| Crystal | Symmetry | System | Method | Remark | Surface energy [J/m²] | measured |
|---|---|---|---|---|---|---|
| AgIn4 | I4/m | (100) surface, 10.3 Å film | WC | doubtful: it includes the strain energy of another functional's geometry | 0.53 | - |
| MgHg2S3 | Cmc21 | (100) surface, 18.4 Å film | N12 | doubtful: it includes the strain energy of another functional's geometry | 0.13 | - |
| ordered GaAs0.5Sb0.5 | P21, no. 4 | (0 0 1) surface plane, 10.9 Å thick film | GGA-PBEsol | - | 0.53 | - |
| Mg3In2Ga | Cmmm, no. 65 | (0 1 0) surface plane, 20.4 Å thick film | LDA | doubtful: it includes the strain energy of another functional's geometry | 0.71 | - |
| AgSn | I4/m, no. 87 | (1 1 0) surface plane, 15.0 Å thick film | GGA-PBEsol | - | 0.51 | - |
| chromium disilicide | Fddd, no. 70 | (0 0 1) surface plane, 10.5 Å thick film | GGA-PBEsol | - | 1.97 | - |
| Y3Cu4Zn2 | C2/m | (110) surface, 7.8 Å film | HISS | doubtful: it includes the strain energy of another functional's geometry | 1.24 | - |
| Ni4CuAl3 | P4/mmm, no. 123 | (1 1 0) surface plane, 4.1 Å thick film | r²SCAN | - | 1.83 | - |
| aluminium arsenate | Cmmm, no. 65 | (1 0 0) surface plane, 15.0 Å thick film | LDA | doubtful: it includes the strain energy of another functional's geometry | 2.59 | - |
| Pd2Te3 | R-3c, no. 167 | (10-11) surface plane, 8.6 Å thick film | r²SCAN | doubtful: it includes the strain energy of another functional's geometry | 0.49 | - |
| Sc3RhCo2 | P4/mmm, no. 123 | (1 0 1) surface plane, 11.8 Å thick film | GGA-PBEsol | - | 2.27 | - |
| Hf4Fe | I4/m | (100) surface, 7.7 Å film | PET-OMat-S (machine-learned potential) | - | 1.65 | - |
| TiRhCoZn | F-43m, no. 216 | (1 1 0) surface plane, 10.4 Å thick film | GGA-PBEsol | - | 2.37 | - |
| Hf2FeCu | Fm-3m, no. 225 | (1 1 0) surface plane, 6.7 Å thick film | HSE | doubtful: it includes the strain energy of another functional's geometry | 1.91 | - |
| cadmium polonide | F-43m, no. 216 | (1 1 0) surface plane, 14.2 Å thick film | GGA-PBEsol | - | 0.22 | - |
| lead(IV) oxide | Pnma, no. 62 | (0 0 1) surface plane, 14.1 Å thick film | SevenNet-0 (machine-learned potential) | doubtful: the cells may differ in a second way, such as a distortion that only some of them made, so their differences needn't come from the stated change | 0.74 | - |
| CsYbI3 | Pnma | (100) surface, 8.6 Å film | LDA | doubtful: it includes the strain energy of another functional's geometry | 0.24 | - |
| Y3Ni2Zn | P4/mmm | (101) surface, 12.9 Å film | rVV10 | doubtful: it includes the strain energy of another functional's geometry | 1.55 | - |
| Cs2Rh2NiS4 | Fmmm, no. 69 | (1 1 0) surface plane, 5.1 Å thick film | LDA | doubtful: it includes the strain energy of another functional's geometry | 0.99 | - |
| Rb2PdBr4Cl2 | I4/mmm, no. 139 | (1 0 1) surface plane, 5.9 Å thick film | GGA-PBEsol | - | 0.08 | - |
| iron | Fm-3m, no. 225 | (1 1 1) surface plane, 11.8 Å thick film | PET-OMat-S (machine-learned potential) | - | 2.49 | Fe (δ, Im-3m): mean surface energy = 2.22 J/m² (high temperature, printed temperature unit doubtful) |
| V3Ru2Ga2 | R-3m, no. 166 | (10-11) surface plane, 10.7 Å thick film | GGA-PBEsol | - | 2.92 | - |
| L12 Pt3In | Pm-3m | (111) surface, 6.9 Å film | PET-MAD-S 1.6 (machine-learned potential) | - | 1.44 | - |
| ordered In0.2Ga0.8As | I-4m2, no. 119 | (1 0 0) surface plane, 8.1 Å thick film | SevenNet-l3i5 (machine-learned potential) | - | 0.51 | - |
| Ti2Co3Al | Cmmm | (100) surface, 6.2 Å film | EAM (force field) | - | 1.56 | - |
| Ti2CoGa | P4/mmm, no. 123 | (1 1 0) surface plane, 7.8 Å thick film | HSE | doubtful: it includes the strain energy of another functional's geometry | 1.81 | - |
| Ag4Cu3 | I4/mmm | (101) surface, 8.4 Å film | r²SCAN | - | 1.28 | - |
| Au3AgSn3 | R-3, no. 148 | (10-11) surface plane, 12.9 Å thick film | PET-MAD-S 1.6 (machine-learned potential) | - | 0.55 | - |
| Hf2MnB2 | P4/mbm, no. 127 | (1 0 1) surface plane, 4.4 Å thick film | SevenNet-l3i5 (machine-learned potential) | - | 2.68 | - |
| Zr8N2O | C2/m, no. 12 | (0 1 0) surface plane, 11.5 Å thick film | r²SCAN | - | 2.15 | - |
| Pb4SnSSe4 | I4/m | (100) surface, 14.3 Å film | LDA | doubtful: it includes the strain energy of another functional's geometry | 0.52 | - |
| TaSn | P213, no. 198 | (0 0 1) surface plane, 5.4 Å thick film | HSE | doubtful: it includes the strain energy of another functional's geometry | 1.39 | - |